Q: What does DFT (PBEsol) give for the (10-10) surface of CrIr2 (space group P-62m) (6.2 Å film)?
A: The work function is 5.1 eV.

Task: estimate the PET-OMAD-S (machine-learned potential) result for RuRhPtAl3 (space group Amm2).
Answer: formation enthalpy -1.0 eV/atom

Task: estimate the DFT (LDA) result for HfTi2Fe3Ir3Ga3 (space group Imm2) (remark: doubtful: it includes the strain energy of another functional's geometry).
Answer: formation enthalpy -0.7 eV/atom

Task: estimate the hybrid DFT (HSE06) result for Co substituting for Pt (site 1 of 2) in Ti₃Pt₂NiSi₃ (space group P3m1) (1 in 8).
Answer: computed widest band gap in the vicinity of the Fermi level 1.226 eV and computed E_LUMO − E_HOMO 0.000 eV

Q: What does vdW-DF2 give for SrSn2O3 (space group Cmcm)?
A: The mean atomic volume is 21 A^3/atom.

Q: What does hybrid DFT (HSE06) give for Ta₃TiC₄ (space group R3̄m) (remark: doubtful: it includes the strain energy of another functional's geometry)?
A: The formation enthalpy is -0.8 eV/atom.

Q: What does hybrid DFT (HSE06) give for the (001) surface of Pt2Ni5Ga2 (space group C2/m) (11.0 Å film)?
A: The work function is 5.0 eV.

Q: What does WC give for a neutral Zn-on-Te antisite in Cu₂ZnGeS₂Te₂ (space group Fmm2) (32-atom cell)?
A: The mean density of states in a window of roughly ±0.4 eV centred on EF is 0.168 states/eV per atom.

Task: estimate the hybrid DFT (HSE06) result for a neutral Al vacancy (site 5 of 7) in Al₇P₂As₅ (space group Cm) (42-atom cell).
Answer: computed widest band gap in the vicinity of the Fermi level 1.747 eV and computed E_LUMO − E_HOMO 0.000 eV

Q: What does DFT (r2SCAN) give for Ag substituting for Y in Y2C3N6 (space group C2/m) (1 in 6)?
A: The substitution energy E_sub is 9.7 eV.

Q: What does DFT (PBEsol) give for Zr substituting for Ba (site 2 of 2) in Ba₃Cu₄P₄ (space group P3̄m1) (1 in 9) (remark: doubtful: this method may have relaxed the cell to another structure than the given one)?
A: The mean density of states in a window of roughly ±0.4 eV centred on EF is 0.408 states/eV per atom.

Q: What does TASK give for SrSn₅ (space group Immm)?
A: The mean density of states in a window of roughly ±0.2 eV centred on EF is 0.379 states/eV per atom.

Task: estimate the DFT (r2SCAN) result for SrCd₆ZnAg₃ (space group Amm2).
Answer: speed of sound (shear waves, polycrystal) 1.225 km s⁻¹ and θD from the mean sound velocity 147.4 K

Q: What does r2SCAN+SOC give for the (100) surface of RhPt3 (space group I4/mmm) (3.9 Å film) (remark: doubtful)?
A: The mean density of states in a window of roughly ±0.2 eV centred on EF is 1.474 states/eV per atom.

Q: What does rVV10 give for a 2D form of Na₂ZrCl₆ (sodium zirconium chloride) (space group R3̄) (1 layer)?
A: The formation enthalpy is -2.0 eV/atom.

Q: What does DFT (LDA) give for Ni₂Ag₂In₅Bi(112̄0) (space group P3m1) (4.5 Å film)?
A: The work function is 4.3 eV.

Q: What does DFT (LDA) give for In₆GaSn₂ (space group C2/m)?
A: The mean atomic volume is 24 A^3/atom.

Task: estimate the r2SCAN+D3(BJ) result for Sb₄AsPTeS₃ (space group Cm).
Answer: computed bandgap energy 0.3 eV

Task: estimate the hybrid DFT (HSE06) result for LaAu₂Zn₂(100) (space group I4/mmm) (8.2 Å film).
Answer: computed bandgap energy 0.0 eV

Task: estimate the hybrid DFT (HSE06) result for the (100) surface of BeCd3S4 (space group I-42m) (14.0 Å film).
Answer: average nearest-neighbor distance ⟨dNN⟩ 2.254 Å, separation of the film's two opposite outermost atomic planes 14.19 Å and smallest interatomic separation 2.025 Å

Q: What does r2SCAN-L give for Co₃CuO (space group Pm3̄m)?
A: The magnetic moment per atom is 0.8 μ_B/atom.

Task: estimate the PBEsol+DMFT result for Ta substituting for Hf (12-fold site) in Hf₆VAs₂ (space group P31m) (1 in 18).
Answer: max. long-lived d moment (PM state) 0.227 μ_B and largest instantaneous d-shell moment m_inst 1.871 μ_B

Q: What does DFT (r2SCAN) give for Se substituting for I in cubic lithium iodide (1 in 27)?
A: The net spin magnetic moment per cell is 1 μ_B and the maximum site-projected spin moment is 0.304 μ_B.

Q: What does DFT (r2SCAN) give for TaCrGe (space group P6̄2m) (remark: without LO-TO splitting)?
A: The highest phonon wavenumber at q = 0 (without LO–TO splitting) is 350 cm^-1.